First-principles data

compound	space group	system	theory	remark	result
SrGeF$_6$	R$\bar{3}$, no. 148	neutral fluorine self-interstitial (F$_{\mathrm{i}}$), 32-atom cell	PBEsol+U	-	net magnetic moment of the simulation cell (spin only) 1 μB; highest spin magnetic moment among all atomic sites 0.586 μB
Al$_6$BAs$_7$	R3m, no. 160	lead incorporated on the aluminum sublattice (Pb$_{\mathrm{Al}}$) (site 2 of 6), 1 in 24	LDA	doubtful	net magnetic moment of the simulation cell (spin only) 0.000 μB; highest spin magnetic moment among all atomic sites 0.000 μB
ScAlNb$_2$O$_8$ (scandium aluminum niobium oxide)	Cm, no. 8	neutral niobium self-interstitial (Nb$_{\mathrm{i}}$), 36-atom cell	r²SCAN	-	net magnetic moment of the simulation cell (spin only) 1 μB
Ta$_2$NbFe$_8$Ga intermetallic	P3m1, no. 156	neutral tantalum vacancy defect (Vac$_{\mathrm{Ta}}$) (next to 12 Fe, 1 Ga and 3 Nb), 36-atom cell	PBEsol	doubtful: the result may have an error that comes from the set-up or the analysis	net magnetic moment of the simulation cell (spin only) 28.12 μB
NaCuMnSe$_2$ (sodium copper manganese selenide)	Cm, no. 8	zinc incorporated on the copper sublattice (Zn$_{\mathrm{Cu}}$), 1 in 6	revM06	doubtful	net magnetic moment of the simulation cell (spin only) 0.000 μB; highest spin magnetic moment among all atomic sites 4.468 μB
CuIn$_4$AlO$_8$ (copper indium aluminum oxide)	F$\bar{4}$3m, no. 216	neutral oxygen vacancy defect (Vac$_{\mathrm{O}}$) (next to 1 Cu and 3 In), 28-atom cell	HSE06	-	net magnetic moment of the simulation cell (spin only) 0.000 μB; highest spin magnetic moment among all atomic sites 0.000 μB
chalcopyrite MgSiAs2	I-42d	Mn substituting for Mg, 1 in 10	r²SCAN+rVV10	-	net magnetic moment of the simulation cell (spin only) 5 μB; highest spin magnetic moment among all atomic sites 4.348 μB
Rb2SiH5F	I4mm	neutral H vacancy (site 1 of 2), 36-atom cell	AM05	-	net magnetic moment of the simulation cell (spin only) 1 μB; highest spin magnetic moment among all atomic sites 0.040 μB
δ-SrSiO$_3$	-	yttrium incorporated on the strontium sublattice (Y$_{\mathrm{Sr}}$) (site 3 of 3), 1 in 6	LDA	doubtful: the moment doesn't fit the electron count, so bands are partly filled on this k-mesh	net magnetic moment of the simulation cell (spin only) 0.777 μB; highest spin magnetic moment among all atomic sites 0.239 μB
orthorhombic MgSiN2	Pna21	Se substituting for N (site 2 of 2), 3.12% Se	HLE17	-	net magnetic moment of the simulation cell (spin only) 0.994 μB; highest spin magnetic moment among all atomic sites 0.178 μB
Pb2SnBr6	R-3m	Ga substituting for Sn, 1 in 4	r²SCAN+rVV10	-	net magnetic moment of the simulation cell (spin only) 1 μB; highest spin magnetic moment among all atomic sites 0.360 μB
CoTeBr	Cm, no. 8	neutral bromine vacancy defect (Vac$_{\mathrm{Br}}$), 36-atom cell	HSE06	doubtful	net magnetic moment of the simulation cell (spin only) 1 μB
HfBaAs$_2$O$_8$	C2/m, no. 12	nitrogen incorporated on the oxygen sublattice (N$_{\mathrm{O}}$) (site 2 of 3), 1 in 24	r²SCAN	-	net magnetic moment of the simulation cell (spin only) 1 μB
sinoite (Si$_2$N$_2$O)	-	hydrogen incorporated on the oxygen sublattice (H$_{\mathrm{O}}$), 1 in 12	PBEsol	-	net magnetic moment of the simulation cell (spin only) 1 μB; highest spin magnetic moment among all atomic sites 0.106 μB
ZnO (zinc oxide)	R3m, no. 160	nitrogen incorporated on the oxygen sublattice (N$_{\mathrm{O}}$) (site 3 of 4), 25% N	r²SCAN	doubtful	net magnetic moment of the simulation cell (spin only) 0.317 μB; highest spin magnetic moment among all atomic sites 0.218 μB
monoclinic Gd$_2$O$_3$	-	scandium incorporated on the gadolinium sublattice (Sc$_{\mathrm{Gd}}$) (site 1 of 3), 1 in 12	N12	-	net magnetic moment of the simulation cell (spin only) 77 μB; highest spin magnetic moment among all atomic sites 6.740 μB
Na$_2$LiScCl$_6$ (sodium lithium scandium chloride)	R3, no. 146	neutral chlorine vacancy defect (Vac$_{\mathrm{Cl}}$) (site 1 of 2), 40-atom cell	r²SCAN	-	net magnetic moment of the simulation cell (spin only) 1 μB; highest spin magnetic moment among all atomic sites 0.420 μB
SnS$_2$ (tin sulfide)	R$\bar{3}$m, no. 166	vanadium incorporated on the tin sublattice (site 2 of 2), 1 in 12	optB88-vdW	doubtful: the moment doesn't fit the electron count, so bands are partly filled on this k-mesh	net magnetic moment of the simulation cell (spin only) 0.778 μB; highest spin magnetic moment among all atomic sites 0.754 μB
ordered InTe$_{0.5}$Se$_{0.25}$S$_{0.25}$	R3m, no. 160	bismuth incorporated on the tellurium sublattice (Bi$_{\mathrm{Te}}$) (site 1 of 2), 1 in 8	r²SCAN+rVV10	doubtful: the moment doesn't fit the electron count, so bands are partly filled on this k-mesh	net magnetic moment of the simulation cell (spin only) 0.556 μB; highest spin magnetic moment among all atomic sites 0.187 μB
La$_2$ZnTiO$_6$ (lanthanum zinc titanium oxide)	P2$_1$/c, no. 14	hafnium incorporated on the lanthanum sublattice (Hf$_{\mathrm{La}}$), 1 in 8	vdW-DF-cx	-	net magnetic moment of the simulation cell (spin only) 1 μB; highest spin magnetic moment among all atomic sites 0.618 μB
LiNbO3-type TiMgO$_3$	-	barium incorporated on the titanium sublattice (Ba$_{\mathrm{Ti}}$), 1 in 14	optB88-vdW	-	net magnetic moment of the simulation cell (spin only) 2 μB; highest spin magnetic moment among all atomic sites 0.379 μB
ordered Mg$_{0.5}$Zn$_{1.5}$SiO$_4$	C2, no. 5	neutral silicon vacancy defect (Vac$_{\mathrm{Si}}$), 28-atom cell	PBEsol	-	net magnetic moment of the simulation cell (spin only) 4 μB; highest spin magnetic moment among all atomic sites 0.680 μB
Na$_2$PbI$_4$ (sodium lead iodide)	Cmmm, no. 65	silver incorporated on the lead sublattice (Ag$_{\mathrm{Pb}}$), 1 in 4	r²SCAN	-	net magnetic moment of the simulation cell (spin only) 1 μB; highest spin magnetic moment among all atomic sites 0.202 μB
alpha-Mg$_2$C$_3$	-	tantalum incorporated on the magnesium sublattice (Ta$_{\mathrm{Mg}}$), 1 in 16	PBEsol	doubtful	net magnetic moment of the simulation cell (spin only) 0.126 μB; highest spin magnetic moment among all atomic sites 0.025 μB
anatase TiO$_2$	I4$_1$/amd, no. 141	silver incorporated on the titanium sublattice (Ag$_{\mathrm{Ti}}$), 1 in 10	LDA	-	net magnetic moment of the simulation cell (spin only) 0.999 μB; highest spin magnetic moment among all atomic sites 0.301 μB
inverse spinel TiCo$_2$O$_4$	Imma, no. 74	tantalum incorporated on the titanium sublattice (Ta$_{\mathrm{Ti}}$), 1 in 4	r²SCAN	not the ground state	net magnetic moment of the simulation cell (spin only) 23 μB; highest spin magnetic moment among all atomic sites 2.603 μB
ZnMoO4	P2/c	Pd substituting for Zn, 1 in 4	r²SCAN+D3(BJ)-ATM	-	net magnetic moment of the simulation cell (spin only) 2 μB; highest spin magnetic moment among all atomic sites 1.239 μB
monoclinic Ga$_2$S$_3$	-	tellurium incorporated on the gallium sublattice (Te$_{\mathrm{Ga}}$) (site 1 of 2), 1 in 24	PBEsol	-	net magnetic moment of the simulation cell (spin only) 1 μB; highest spin magnetic moment among all atomic sites 0.222 μB
ZnGa$_2$S$_4$ (zinc gallium sulfide)	P$\bar{4}$2m, no. 111	gold incorporated on the zinc sublattice (Au$_{\mathrm{Zn}}$), 1 in 4	r²SCAN+D3(BJ)	-	net magnetic moment of the simulation cell (spin only) 1 μB; highest spin magnetic moment among all atomic sites 0.210 μB
wurtzite MgSe	P6$_3$mc, no. 186	silicon incorporated on the selenium sublattice (Si$_{\mathrm{Se}}$), 1 in 36	SOGGA	-	net magnetic moment of the simulation cell (spin only) 2.004 μB; highest spin magnetic moment among all atomic sites 0.405 μB
ZnCd$_5$STe$_5$	P3m1, no. 156	indium incorporated on the cadmium sublattice (In$_{\mathrm{Cd}}$) (site 4 of 5), 1 in 15	r²SCAN+D3(BJ)	doubtful: the moment doesn't fit the electron count, so bands are partly filled on this k-mesh	net magnetic moment of the simulation cell (spin only) 0.778 μB; highest spin magnetic moment among all atomic sites 0.204 μB
ZnMn$_3$O$_7$ (zinc manganese oxide)	R$\bar{3}$, no. 148	cadmium incorporated on the zinc sublattice (Cd$_{\mathrm{Zn}}$), 1 in 4	r²SCAN+rVV10	not the ground state	net magnetic moment of the simulation cell (spin only) 36 μB; highest spin magnetic moment among all atomic sites 2.647 μB